non-crystalline Ga-Zn oxide of metal composition Ga:Zn = 1:1, O atom (bonded to 3 Ga; 3.99 Å from the defect) at interstitial H (charge +1; as a hydroxyl; nearest metals Ga at 2.2 Å, Zn at 2.4 Å, Zn at 2.5 Å, Zn at 2.6 Å and Ga at 2.7 Å) | HSE06 on r2SCAN geometries (remark: such values missed their lab check; a learned potential made the glass) | ¹⁷O quadrupole coupling constant (C_Q) 4.84 MHz
amorphous InGaZnO4, O atom (bonded to 3 In and 1 Zn; 3.74 Å from the defect) at interstitial H (charge -1; as H on metal; nearest metals In at 1.8 Å, Zn at 2.0 Å, Ga at 2.9 Å, Ga at 3.0 Å and Ga at 3.2 Å) | r²SCAN (remark: such values missed their lab check; a learned potential made the glass; usually not the lowest form at this charge; includes a lasting rearrangement of the glass) | ¹⁷O quadrupole coupling constant (C_Q) -2.47 MHz | asymmetry η$_Q$ of the quadrupole coupling tensor 0.59
amorphous multicomponent oxide with In, Ga and Zn cations in a mole ratio of 1:3:6, O atom (bonded to 2 Ga and 2 Zn; 2.59 Å from the defect) at an O vacancy holding one H (charge -1; as H on metal; the missing O was bonded to 2 Ga and 2 Zn; nearest metals Ga at 1.3 Å, Zn at 1.8 Å, Zn at 2.0 Å, Zn at 3.1 Å and Ga at 3.6 Å) | HSE06 on r2SCAN geometries (remark: such values missed their lab check; a learned potential made the glass; metals trap two of the electrons, and in HSE06 such forms are almost never as stable as charge +1; includes a lasting rearrangement of the glass) | ¹⁷O quadrupole coupling constant (C_Q) 4.28 MHz
amorphous In-Ga-Zn oxide (In:Ga:Zn = 1:2:1), O atom (bonded to 3 Ga; 3.71 Å from the defect) at interstitial H (charge -1; as a hydroxyl; nearest metals Ga at 2.4 Å, Zn at 2.5 Å, Zn at 2.5 Å, In at 2.6 Å and Ga at 2.8 Å) | LAK on r2SCAN geometries (remark: such values missed their lab check; a learned potential made the glass; metals trap two of the electrons, and in HSE06 such forms are almost never as stable as charge +1) | ¹⁷O quadrupole coupling constant (C_Q) 4.85 MHz
amorphous In-Ga-Zn oxide (In:Ga:Zn = 2:1:1), O atom (bonded to 1 In and 3 Zn at 2.01 to 2.13 Å), defect-free, quenched sample 1 | r²SCAN (remark: such values missed their lab check; a learned potential made the glass) | ¹⁷O quadrupole coupling constant (C_Q) -3.31 MHz | asymmetry η$_Q$ of the quadrupole coupling tensor 0.83
amorphous multicomponent oxide with In, Ga and Zn cations in a mole ratio of 1:1:2, O atom (bonded to 2 In, 1 Ga and 1 Zn at 1.85 to 2.30 Å), defect-free quenched configuration #1 | HSE06 on r2SCAN geometries (remark: such values missed their lab check; a learned potential made the glass) | ¹⁷O quadrupole coupling constant (C_Q) 2.91 MHz
amorphous In-Ga-Zn oxide (In:Ga:Zn = 1:3:2), O atom (bonded to 3 Ga at 1.85 to 1.94 Å), defect-free, quenched sample 5 | r2SCAN with semicore states (remark: such values missed their lab check; a learned potential made the glass) | ¹⁷O quadrupole coupling constant (C_Q) 5.04 MHz
amorphous Ga-Zn oxide (Ga:Zn = 5:1), O atom (bonded to 4 Ga; to 3 Ga without the defect; 3.44 Å from the defect) at an O vacancy (charge 0; the missing O was bonded to 3 Ga; nearest metals Ga at 1.5 Å, Ga at 1.6 Å, Ga at 2.2 Å, Ga at 3.4 Å and Ga at 3.7 Å) | LAK on r2SCAN geometries (remark: such values missed their lab check; a learned potential made the glass) | ¹⁷O quadrupole coupling constant (C_Q) 1.76 MHz
amorphous multicomponent oxide with In, Ga and Zn cations in a mole ratio of 4:2:3, O atom (bonded to 3 In and 1 Zn; 2.81 Å from the defect) at interstitial H (charge +1; as a hydroxyl; nearest metals Zn at 2.3 Å, In at 2.6 Å, In at 2.6 Å, Zn at 2.6 Å and In at 3.0 Å) | r²SCAN (remark: such values missed their lab check; a learned potential made the glass; the structure isn't a minimum in HSE06; includes a lasting rearrangement of the glass) | ¹⁷O quadrupole coupling constant (C_Q) 2.34 MHz | asymmetry η$_Q$ of the quadrupole coupling tensor 0.18
non-crystalline In-Zn oxide of metal composition In:Zn = 1:3, O atom (bonded to 4 Zn at 1.93 to 2.03 Å), defect-free quenched configuration #3 | HSE06 on r2SCAN geometries (remark: such values missed their lab check; a learned potential made the glass) | ¹⁷O quadrupole coupling constant (C_Q) 2.71 MHz
amorphous Ga-Zn oxide (Ga:Zn = 1:2), O atom (bonded to 1 Ga and 3 Zn; 3.18 Å from the defect) at an O vacancy holding one H (charge -1; as H on metal; the missing O was bonded to 2 Ga and 2 Zn; nearest metals Ga at 1.8 Å, Zn at 2.6 Å, Zn at 2.8 Å, Zn at 3.3 Å and Zn at 3.4 Å) | LAK on r2SCAN geometries (remark: such values missed their lab check; a learned potential made the glass; metals trap two of the electrons, and in HSE06 such forms are almost never as stable as charge +1; includes a lasting rearrangement of the glass) | ¹⁷O quadrupole coupling constant (C_Q) 2.31 MHz
amorphous multicomponent oxide with In, Ga and Zn cations in a mole ratio of 1:1:4, O atom (bonded to 2 Ga and 1 Zn; 3.56 Å from the defect) at interstitial H (charge -1; as a hydroxyl; nearest metals Ga at 2.5 Å, Zn at 2.6 Å, Zn at 2.6 Å, In at 2.6 Å and Zn at 2.7 Å) | LAK on r2SCAN geometries (remark: such values missed their lab check; a learned potential made the glass; it may ionize in a larger cell; metals trap two of the electrons, and in HSE06 such forms are almost never as stable as charge +1) | ¹⁷O quadrupole coupling constant (C_Q) 5.01 MHz
amorphous In-Ga-Zn oxide (In:Ga:Zn = 3:1:2), O atom (bonded to 3 In and 1 Zn; 3.05 Å from the defect) at an O vacancy holding two H (charge 0; as two H on metals; the missing O was bonded to 1 In, 1 Ga and 2 Zn; nearest metals Zn at 1.9 Å, Ga at 1.9 Å, Zn at 2.2 Å, In at 2.8 Å and Ga at 3.4 Å) | r²SCAN (remark: such values missed their lab check; a learned potential made the glass) | ¹⁷O quadrupole coupling constant (C_Q) 4.06 MHz | asymmetry η$_Q$ of the quadrupole coupling tensor 0.20
amorphous In-Ga-Zn oxide (In:Ga:Zn = 3:1:1), O atom (bonded to 2 In and 2 Ga at 1.91 to 2.19 Å), defect-free, quenched sample 1 | r²SCAN (remark: such values missed their lab check; a learned potential made the glass) | ¹⁷O quadrupole coupling constant (C_Q) -2.25 MHz | asymmetry η$_Q$ of the quadrupole coupling tensor 0.57
non-crystalline In-Zn oxide of metal composition In:Zn = 1:2, O atom (of a hydroxyl; neighbours Zn at 1.99 Å (which has 4 O), Zn at 2.13 Å (4 O), In at 2.29 Å (6 O); H at 0.989 Å; 0.99 Å from the defect) at interstitial H (charge +1; as a hydroxyl; nearest metals Zn at 2.5 Å, Zn at 2.5 Å, In at 2.7 Å, In at 2.9 Å and Zn at 3.1 Å) | r²SCAN (remark: such values missed their lab check; a learned potential made the glass; includes a lasting rearrangement of the glass; the sign means little, as η is near 1) | ¹⁷O quadrupole coupling constant (C_Q) -4.68 MHz | asymmetry η$_Q$ of the quadrupole coupling tensor 0.90
non-crystalline In$_2$O$_3$, O atom (bonded to 4 In; 3.87 Å from the defect) at interstitial H (charge -1; as a hydroxyl; nearest metals In at 2.9 Å, In at 2.9 Å, In at 2.9 Å, In at 3.0 Å and In at 3.0 Å) | HSE06 on r2SCAN geometries (remark: such values missed their lab check; a learned potential made the glass; it may ionize in a larger cell; metals trap two of the electrons, and in HSE06 such forms are almost never as stable as charge +1; includes a lasting rearrangement of the glass) | ¹⁷O quadrupole coupling constant (C_Q) 1.60 MHz
amorphous In-Ga-Zn oxide (In:Ga:Zn = 4:1:1), O atom (bonded to 1 In, 1 Ga and 2 Zn at 1.81 to 2.17 Å), defect-free, quenched sample 2 | HSE06 on r2SCAN geometries (remark: such values missed their lab check; a learned potential made the glass) | ¹⁷O quadrupole coupling constant (C_Q) 3.24 MHz
non-crystalline In-Zn oxide of metal composition In:Zn = 2:1, O atom (bonded to 3 In; 3.34 Å from the defect) at an O vacancy holding one H (charge -1; as H on metal; the missing O was bonded to 3 In; nearest metals In at 1.5 Å, In at 2.1 Å, In at 2.4 Å, Zn at 2.4 Å and In at 3.6 Å) | HSE06 on r2SCAN geometries (remark: such values missed their lab check; a learned potential made the glass; it may ionize in a larger cell; metals trap two of the electrons, and in HSE06 such forms are almost never as stable as charge +1; includes a lasting rearrangement of the glass) | ¹⁷O quadrupole coupling constant (C_Q) 4.12 MHz
non-crystalline In-Zn oxide of metal composition In:Zn = 1:1, O atom (bonded to 4 In; 3.01 Å from the defect) at an O vacancy holding one H (charge -1; as H on metal; the missing O was bonded to 3 In and 1 Zn; nearest metals In at 1.7 Å, In at 2.3 Å, In at 2.5 Å, In at 2.5 Å and Zn at 3.5 Å) | LAK on r2SCAN geometries (remark: such values missed their lab check; a learned potential made the glass; it may ionize in a larger cell; metals trap two of the electrons, and in HSE06 such forms are almost never as stable as charge +1) | ¹⁷O quadrupole coupling constant (C_Q) 1.56 MHz
non-crystalline Ga-Zn oxide of metal composition Ga:Zn = 2:1, O atom (bonded to 2 Ga and 2 Zn; 3.08 Å from the defect) at an O vacancy holding one H (charge +1; as H on metal; the missing O was bonded to 3 Ga; nearest metals Ga at 1.9 Å, Ga at 2.4 Å, Ga at 2.6 Å, Ga at 3.0 Å and Zn at 3.3 Å) | HSE06 on r2SCAN geometries (remark: such values missed their lab check; a learned potential made the glass; includes a lasting rearrangement of the glass) | ¹⁷O quadrupole coupling constant (C_Q) -3.40 MHz
amorphous multicomponent oxide with In, Ga and Zn cations in a mole ratio of 2:1:2, O atom (bonded to 1 In and 3 Zn; 3.73 Å from the defect) at interstitial H (charge +1; as a hydroxyl; nearest metals Ga at 2.3 Å, Ga at 2.3 Å, Zn at 2.7 Å, In at 2.8 Å and Zn at 3.0 Å) | r²SCAN (remark: such values missed their lab check; a learned potential made the glass) | ¹⁷O quadrupole coupling constant (C_Q) -3.42 MHz | asymmetry η$_Q$ of the quadrupole coupling tensor 0.37
amorphous multicomponent oxide with In, Ga and Zn cations in a mole ratio of 10:1:1, O atom (bonded to 3 In and 1 Zn; 2.91 Å from the defect) at interstitial H (charge -1; as H on metal; nearest metals In at 1.8 Å, In at 2.1 Å, Ga at 2.9 Å, In at 3.6 Å and In at 3.7 Å) | r²SCAN (remark: such values missed their lab check; a learned potential made the glass; usually not the lowest form at this charge) | ¹⁷O quadrupole coupling constant (C_Q) 1.16 MHz | asymmetry η$_Q$ of the quadrupole coupling tensor 0.35
amorphous In-Ga oxide (In:Ga = 1:1), O atom (bonded to 2 In and 2 Ga; 3.37 Å from the defect) at interstitial H (charge -1; as a hydroxyl; nearest metals Ga at 2.5 Å, In at 2.7 Å, Ga at 2.8 Å, In at 3.1 Å and Ga at 3.3 Å) | LAK on r2SCAN geometries (remark: such values missed their lab check; a learned potential made the glass; it may ionize in a larger cell; metals trap two of the electrons, and in HSE06 such forms are almost never as stable as charge +1; includes a lasting rearrangement of the glass; the sign means little, as η is near 1) | ¹⁷O quadrupole coupling constant (C_Q) 3.00 MHz
non-crystalline Ga$_2$O$_3$, O atom (bonded to 3 Ga at 1.84 to 1.92 Å) (the 2nd highest in coupling of 3 such), defect-free quenched configuration #4 | r²SCAN (remark: such values missed their lab check; a learned potential made the glass) | ¹⁷O quadrupole coupling constant (C_Q) 4.04 MHz | asymmetry η$_Q$ of the quadrupole coupling tensor 0.44
amorphous In-Ga-Zn oxide (In:Ga:Zn = 5:1:3), O atom (bonded to 2 In, 1 Ga and 1 Zn at 1.86 to 2.54 Å), defect-free, quenched sample 3 | r2SCAN with semicore states (remark: such values missed their lab check; a learned potential made the glass) | ¹⁷O quadrupole coupling constant (C_Q) 3.11 MHz
amorphous In-Ga-Zn oxide (In:Ga:Zn = 3:2:1), O atom (bonded to 3 In and 1 Zn at 2.01 to 2.20 Å), defect-free, quenched sample 1 | r²SCAN (remark: such values missed their lab check; a learned potential made the glass) | ¹⁷O quadrupole coupling constant (C_Q) 3.04 MHz | asymmetry η$_Q$ of the quadrupole coupling tensor 0.17
amorphous multicomponent oxide with In, Ga and Zn cations in a mole ratio of 2:2:1, O atom (bonded to 4 In; 2.92 Å from the defect) at interstitial H (charge -1; as H on metal; nearest metals In at 1.9 Å, In at 2.0 Å, Ga at 2.6 Å, Ga at 3.1 Å and In at 3.1 Å) | r²SCAN (remark: such values missed their lab check; a learned potential made the glass; usually not the lowest form at this charge) | ¹⁷O quadrupole coupling constant (C_Q) 2.47 MHz | asymmetry η$_Q$ of the quadrupole coupling tensor 0.88
non-crystalline In-Ga oxide of metal composition In:Ga = 3:1, O atom (bonded to 3 In; 2.95 Å from the defect) at an O vacancy (charge +2; the missing O was bonded to 3 In; nearest metals In at 2.3 Å, In at 2.4 Å, In at 2.5 Å, In at 2.8 Å and Ga at 3.7 Å) | r²SCAN (remark: such values missed their lab check; a learned potential made the glass) | ¹⁷O quadrupole coupling constant (C_Q) 3.52 MHz | asymmetry η$_Q$ of the quadrupole coupling tensor 0.42